Calculated properties

Crystal	System	Functional	Remark	Reaction entropy at 298 K and 1 bar [J/(mol K)]	Zero-point contribution to the reaction enthalpy [kJ/mol]
gas-phase reaction Ru(tmm)(CO)2 + Si(OH)(NH2)3 → RuH(OSi(NH2)3)(tmm)(CO)2	second reactant: a molecular model of a silanol on nitride; surface modeled: silicon nitride; tmm: trimethylenemethane	ωB97X-D3(BJ)	the pair has a much lower bound form, so the molecule may stay on the site instead; the new group bends back onto the metal, which a surface may not allow; a species has a lower, rearranged form; a species is a high-lying triplet, not what would really form	-164.2	-11.6
metathesis reaction TiF₄ + SiCl₄ → TiClF₃ + SiCl₃F in the gas phase	-	ωB97X-D3(BJ)	-	22.8	1.0
gas-phase ligand exchange Pt(CH3)2(cod) + AlH3 → PtH(CH3)(cod) + AlH2(CH3)	cod: 1,5-cyclooctadiene	ωB97X-D3(BJ)	-	37.7	1.8
gas-phase abstraction from MoBr₄ by CH₃ to form MoBr₃ and CH₃Br	-	ωB97X-D3(BJ)	-	18.0	17.7
gas-phase reaction Si(CH3)3(N(CH3)2) + Si(CH3)(OSiH3)3 → Si(CH3)4 + Si(OSiH3)3(N(CH3)2)	second reactant: a molecular model of a methyl; surface modeled: a low-k organosilicate	ωB97X-D3(BJ)	-	-8.8	-0.2
metathesis reaction BBr₃ + BH₃ → BHBr₂ + BH₂Br in the gas phase	-	ωB97X-D3(BJ)	-	24.6	6.1
the gas-phase reaction Ru(cyclo[CHCHCHCHN])(EtCp) + SiH(NH2)3 → RuH(EtCp) + Si(NH2)3(cyclo[NCHCHCHCH])	second reactant: a molecular model of a hydride on nitride; surface modeled: silicon nitride	ωB97X-D3(BJ)	-	25.4	-5.5
metathesis reaction TiCl₄ + BH₃ → TiHCl₃ + BH₂Cl in the gas phase	-	ωB97X-D3(BJ)	-	30.8	-0.4